Simulation summary

1. Hg5Se2Te3 (space group I-4m2): DFT (LDA) volume 32.1 Å³/atom
2. InGa$_{3}$P$_{3}$As (space group Amm2, orthorhombic): GFN1-xTB (tight binding) volume 23.4 Å³/atom
3. ordered In$_{0.5}$Al$_{0.5}$N (space group R$\bar{3}$m, rhombohedral): MACE-MPA-0 (machine-learned potential) volume 10.7 Å³/atom
4. Ag2ZnSiSe4 (space group I-4): PET-OMat-S (machine-learned potential) volume 24.9 Å³/atom